DFT results

Crystal	Space group	Case	Theory	Result	lab value
ordered Cs0.5Rb0.5O	C2221, No. 20	C2 order with 75% unlike pairs	HSE06	density 4.230 g/cm³; mean distance to the nearest neighbour 2.186 Å	-
CrNi3Se2S2	Cmm2, No. 35	-	PBEsol	density 5.276 g/cm³; mean distance to the nearest neighbour 2.192 Å; lattice constant a 7.322 Å; lattice constant b 7.421 Å; lattice constant c 5.214 Å; mean distance from the Cr site to its 10 nearest neighbours 2.452 Å	-
Li5CuO2Te	P4/mmm	-	PBEsol	density 3.331 g/cm³; mean distance to the nearest neighbour 2.052 Å; lattice constant a 4.015 Å; lattice constant c 7.974 Å; mean distance from the Li site to its 2 nearest neighbours 2.056 Å	-
LiFeS2	I41/amd	-	PBEsol	density 3.692 g/cm³; mean distance to the nearest neighbour 2.286 Å; lattice constant a 4.767 Å; lattice constant c 10.05 Å; mean distance from the S site to its 6 nearest neighbours 2.436 Å	-
Nb3Co2RuSi3	P3m1, No. 156	-	r2SCAN	density 6.843 g/cm³; mean distance to the nearest neighbour 2.443 Å; lattice constant a 3.934 Å; lattice constant c 10.54 Å; mean distance from the Ru site to its 8 nearest neighbours 2.517 Å	-
Pb5Sn3	P4/mmm, No. 123	-	r2SCAN	density 9.694 g/cm³; mean distance to the nearest neighbour 3.433 Å; lattice constant a 3.495 Å; lattice constant c 19.52 Å; mean distance from the Pb site to its 12 nearest neighbours 3.496 Å	-
Co3PtCu2	Amm2, No. 38	-	PBEsol	density 11.87 g/cm³; mean distance to the nearest neighbour 2.453 Å; lattice constant a 3.603 Å; lattice constant b 3.598 Å; lattice constant c 10.77 Å; mean distance from the Pt site to its 12 nearest neighbours 2.584 Å	-
CS2	R-3c, No. 167	-	HSE06+D3	density 1.391 g/cm³; mean distance to the nearest neighbour 1.542 Å; lattice constant a 12.54 Å; lattice constant c 16.03 Å; mean distance from the S site to its first shell of neighbours 1.542 Å	CS2 (Cmce): density = 1.554 g/cm³
Cu2C3S3	P-1, No. 2	at 9 GPa	r2SCAN	density 4.353 g/cm³; mean distance to the nearest neighbour 1.732 Å; shortest distance from S to its first shell of neighbours 1.724 Å; longest distance from S to its first shell of neighbours 1.734 Å; change in volume -15.95 %	-
ordered SrZr0.5Hf0.5O3	C2/m, No. 12	-	r2SCAN	density 6.508 g/cm³; mean distance to the nearest neighbour 2.167 Å; lattice constant a 10.02 Å; lattice constant b 5.808 Å; lattice constant c 5.826 Å; β of the conventional cell 125.5 °	-
CdGeAl2O5	P3m1, No. 156	-	r2SCAN+rVV10	density 5.366 g/cm³; mean distance to the nearest neighbour 2.059 Å; lattice constant a 2.986 Å; lattice constant c 12.78 Å; mean distance from the Al site to its 3 nearest neighbours 1.834 Å	-
Al3B2P5	I-4m2, No. 119	-	HSE06	density 2.579 g/cm³; mean distance to the nearest neighbour 2.188 Å; lattice constant a 3.548 Å; lattice constant c 26.33 Å; mean distance from the P site to its 4 nearest neighbours 2.215 Å	-